Calculated properties

Compound	System	Functional	Remark	Quadrupole coupling C_Q of ¹¹⁵In [MHz]	Field-gradient asymmetry η
InGaZnO$_4$ with an amorphous structure	In atom (bonded to 5 O; 2.78 Å from the defect) at interstitial H (charge -1; as H on metal; nearest metals Zn at 1.7 Å, In at 1.8 Å, Zn at 2.8 Å, In at 2.8 Å and Ga at 2.9 Å)	r2SCAN	such values missed their lab check, which had only other elements; a learned potential made the glass; usually not the lowest form at this charge	247	0.63